1. ZnO (zinc oxide), diffusion of interstitial magnesium, +2 charge state: HSE06 hybrid DFT (remark: this method missed its lab check) energy barrier for diffusion within the (0 0 1) plane 0.97 eV
2. NdBi2O4I (P4/mmm), cobalt atom occupying a neodymium lattice site, at the chemical potential limit most favorable to the defect: r2SCAN with HSE06 band edges (remark: further charges may be stable) ΔH_f (E_F = E_VBM + E_g/2) 2.53 eV
3. ScAt₃ (#12): r2SCAN+rVV10 theoretical energy band gap of an isolated layer 2.06 eV, theoretical minimum direct band gap of the monolayer 2.30 eV, theoretical energy gap of an isolated layer including spin–orbit effects 1.18 eV
4. LaInPO (R-3m), (01-15) surface, ending in O over In, from the bulk band edges: HSE06 hybrid DFT ionization potential (IP) 4.31 eV